Compound; Space group; Method; K_0 [GPa]
La1 Rh1 Zn1; P-62m; SevenNet-0 (machine-learned potential); 84